| formula | case | functional | remark | Bader charge of that N [e] |
|---|---|---|---|---|
| N on O's site in amorphous In-Ga-Zn oxide (In:Ga:Zn = 5:1:6) | charge 0, with N bonded to Zn at 1.92 Å, Zn at 1.93 Å, Zn at 1.95 Å, Zn at 1.96 Å | r2SCAN | a learned potential made the glass | -1.24 |
| N_O in low-density a-InGaZnO4 (5.53 g/cm³) | charge 0, with N bonded to Ga at 1.92 Å, In at 2.15 Å, In at 2.32 Å, In at 2.32 Å | r2SCAN | a learned potential made the glass | -1.23 |
| N on O's site in amorphous In-Ga-Zn oxide (In:Ga:Zn = 1:1:2) | charge 0, with N bonded to Ga at 1.85 Å, Ga at 1.90 Å, Zn at 1.91 Å | r2SCAN | a learned potential made the glass | -1.19 |
| N_O defect in a-In-Ga-O (In/Ga = 1/2) | charge state 0, bond lengths N–Ga 1.89 and 1.98 Å, N–In 2.19 Å | r2SCAN | a learned potential made the glass | -1.15 |